DFT results

| Compound | Case | Method | Remark | Result |
|---|---|---|---|---|
| InGaZnO$_4$ (amorphous, low density, 5.53 g/cm³) | O atom (neighbours Ga at 2.00 Å (which has 5 O), In at 2.11 Å (4 O), Zn at 2.14 Å (4 O), In at 2.26 Å (5 O); 2.76 Å from the defect) at an O vacancy (charge +2; the missing O was bonded to 2 In, 1 Ga and 1 Zn; nearest metals Ga at 2.0 Å, Zn at 2.0 Å, In at 2.2 Å, In at 2.7 Å and In at 2.8 Å), broadened by 1 eV, energy scale aligned to the experimental peak of ZnO | r²SCAN with a full core hole | such values missed their lab check; a learned potential made the glass | photon energy at which the O K-edge absorption cross section first reaches 0.25 Mb 531.45 eV; E$_{centroid}$ (O K-edge XAS, 528–548 eV) 538.26 eV; position of the 1st of 5 absorption peaks at the O K edge 532.5 eV; O K-edge XAS peak position (peak 2 of 5) 534.3 eV; O K-edge XANES peak position (peak 3 of 5) 536.3 eV; photon energy of the 4th of 5 absorption maxima at the oxygen K edge 538.4 eV |
| amorphous In-Zn oxide (In:Zn = 2:1) | O atom (neighbours In at 2.02 Å (which has 5 O), In at 2.10 Å (6 O), In at 2.13 Å (6 O)), defect-free, quenched sample 7, 1 eV broadening, energy scale calibrated to ZnO's measured peak | LAK with a full core hole on r²SCAN geometries | such values missed their lab check; a learned potential made the glass | photon energy at which the O K-edge absorption cross section first reaches 0.25 Mb 531.36 eV; E$_{centroid}$ (O K-edge XAS, 528–548 eV) 538.23 eV; position of the 1st of 2 absorption peaks at the O K edge 533.2 eV; O K-edge XAS peak position (peak 2 of 2) 537.5 eV |
| amorphous In-Ga-Zn oxide (In:Ga:Zn = 1:4:1) | O atom (neighbours Ga at 1.87 Å (which has 4 O), Ga at 1.92 Å (4 O), Ga at 2.12 Å (5 O); 3.95 Å from the defect) at an O vacancy (charge +2; the missing O was bonded to 1 In and 2 Ga; nearest metals Ga at 2.4 Å, In at 2.5 Å, Ga at 2.9 Å, Ga at 2.9 Å and Ga at 3.3 Å), 1 eV broadening, energy scale calibrated to ZnO's measured peak | r²SCAN with a full core hole | such values missed their lab check; a learned potential made the glass | photon energy at which the O K-edge absorption cross section first reaches 0.25 Mb 531.79 eV; E$_{centroid}$ (O K-edge XAS, 528–548 eV) 538.59 eV; position of the 1st of 3 absorption peaks at the O K edge 534.9 eV; O K-edge XAS peak position (peak 2 of 3) 538.2 eV; O K-edge XANES peak position (peak 3 of 3) 541.1 eV |
| amorphous InZnO_x (In/Zn = 1/2) | O atom (of a hydroxyl; neighbours In at 2.22 Å (which has 6 O), In at 2.26 Å (6 O), Zn at 2.29 Å (5 O); H at 0.973 Å; 0.97 Å from the defect) at interstitial H (charge +1; as a hydroxyl; nearest metals Zn at 2.3 Å, Zn at 2.5 Å, In at 2.7 Å, In at 2.7 Å and In at 2.7 Å), broadened by 1 eV, energy scale aligned to the experimental peak of ZnO | LAK with a full core hole on r²SCAN geometries | such values missed their lab check; a learned potential made the glass | photon energy at which the O K-edge absorption cross section first reaches 0.25 Mb 533.23 eV; E$_{centroid}$ (O K-edge XAS, 528–548 eV) 539.26 eV; position of the 1st of 2 absorption peaks at the O K edge 535.6 eV; O K-edge XAS peak position (peak 2 of 2) 539.2 eV |
| amorphous GaZnO_x (Ga/Zn = 2/1) | O atom (of a hydroxyl; neighbours Zn at 1.89 Å (which has 4 O), Zn at 1.89 Å (4 O); H at 0.992 Å; 0.99 Å from the defect) at interstitial H (charge +1; as a hydroxyl; nearest metals Zn at 2.3 Å, Ga at 2.4 Å, Zn at 2.5 Å, Ga at 2.7 Å and Ga at 3.2 Å), broadened by 1 eV, energy scale aligned to the experimental peak of ZnO | r²SCAN with half a core hole | such values missed their lab check; a learned potential made the glass; includes a lasting rearrangement of the glass | photon energy at which the O K-edge absorption cross section first reaches 0.25 Mb 533.42 eV; E$_{centroid}$ (O K-edge XAS, 528–548 eV) 540.44 eV; position of the 1st of 3 absorption peaks at the O K edge 535.8 eV; O K-edge XAS peak position (peak 2 of 3) 538.1 eV; O K-edge XANES peak position (peak 3 of 3) 540.7 eV |
| amorphous oxide with a metal composition of In:Ga:Zn = 1:3:6 | O atom (neighbours Ga at 1.94 Å (which has 5 O), Zn at 2.04 Å (4 O), Zn at 2.19 Å (4 O), Zn at 2.22 Å (5 O)), defect-free, melt-quenched sample 5, broadened by 1 eV, energy scale aligned to the experimental peak of ZnO | r²SCAN with a full core hole | such values missed their lab check; a learned potential made the glass | photon energy at which the O K-edge absorption cross section first reaches 0.25 Mb 531.63 eV; E$_{centroid}$ (O K-edge XAS, 528–548 eV) 538.40 eV; position of the 1st of 3 absorption peaks at the O K edge 533.9 eV; O K-edge XAS peak position (peak 2 of 3) 537.3 eV; O K-edge XANES peak position (peak 3 of 3) 545.9 eV |
| amorphous InGaO_x (In/Ga = 2/1) | O atom (neighbours In at 2.09 Å (which has 6 O), In at 2.19 Å (6 O), In at 2.20 Å (6 O), In at 2.30 Å (5 O); 2.88 Å from the defect) at an O vacancy (charge +2; the missing O was bonded to 4 In; nearest metals In at 1.8 Å, In at 2.3 Å, In at 2.5 Å, In at 2.8 Å and Ga at 3.5 Å), broadened by 1 eV, energy scale aligned to the experimental peak of ZnO | r²SCAN with half a core hole | such values missed their lab check; a learned potential made the glass; includes a lasting rearrangement of the glass | photon energy at which the O K-edge absorption cross section first reaches 0.25 Mb 531.32 eV; E$_{centroid}$ (O K-edge XAS, 528–548 eV) 538.53 eV; position of the 1st of 4 absorption peaks at the O K edge 533.8 eV; O K-edge XAS peak position (peak 2 of 4) 537.3 eV; O K-edge XANES peak position (peak 3 of 4) 540.6 eV; photon energy of the 4th of 4 absorption maxima at the oxygen K edge 546.5 eV |
| amorphous InGaO_x (In/Ga = 1/2) | O atom (neighbours Ga at 1.94 Å (which has 5 O), Ga at 2.03 Å (6 O), In at 2.16 Å (5 O), In at 2.36 Å (6 O)), defect-free, melt-quenched sample 7, broadened by 1 eV, energy scale aligned to the experimental peak of ZnO | r²SCAN with half a core hole | such values missed their lab check; a learned potential made the glass | photon energy at which the O K-edge absorption cross section first reaches 0.25 Mb 531.84 eV; E$_{centroid}$ (O K-edge XAS, 528–548 eV) 538.78 eV; position of the 1st of 4 absorption peaks at the O K edge 535.2 eV; O K-edge XAS peak position (peak 2 of 4) 538.4 eV; O K-edge XANES peak position (peak 3 of 4) 541.0 eV; photon energy of the 4th of 4 absorption maxima at the oxygen K edge 546.5 eV |
| amorphous GaZnO_x (Ga/Zn = 1/1) | O atom (neighbours Ga at 1.83 Å (which has 4 O), Zn at 1.90 Å (3 O), Zn at 1.96 Å (4 O)), defect-free, melt-quenched sample 5, broadened by 1 eV, energy scale aligned to the experimental peak of ZnO | r²SCAN with half a core hole | such values missed their lab check; a learned potential made the glass | photon energy at which the O K-edge absorption cross section first reaches 0.25 Mb 532.01 eV; E$_{centroid}$ (O K-edge XAS, 528–548 eV) 538.65 eV; position of the 1st of 2 absorption peaks at the O K edge 534.5 eV; O K-edge XAS peak position (peak 2 of 2) 537.7 eV |
| amorphous oxide with a metal composition of In:Ga:Zn = 2:1:3 | O atom (neighbours Ga at 1.85 Å (which has 4 O), Zn at 1.87 Å (4 O), In at 2.21 Å (5 O)), defect-free, melt-quenched sample 1, broadened by 1 eV, energy scale aligned to the experimental peak of ZnO | r²SCAN with half a core hole | such values missed their lab check; a learned potential made the glass | photon energy at which the O K-edge absorption cross section first reaches 0.25 Mb 531.60 eV; E$_{centroid}$ (O K-edge XAS, 528–548 eV) 538.91 eV; position of the 1st of 3 absorption peaks at the O K edge 533.1 eV; O K-edge XAS peak position (peak 2 of 3) 537.2 eV; O K-edge XANES peak position (peak 3 of 3) 539.2 eV |
| amorphous InZnO_x (In/Zn = 1/3) | mean spectrum of 56 random O atoms, pristine, broadened by 1 eV, energies aligned to the experimental peak of ZnO | LAK with a full core hole on r²SCAN geometries | such values missed their lab check; a learned potential made the glass | photon energy at which the O K-edge absorption cross section first reaches 0.25 Mb 531.77 eV; E$_{centroid}$ (O K-edge XAS, 528–548 eV) 538.44 eV; E$_{peak}$ of the O K-edge absorption (single peak) 534.3 eV |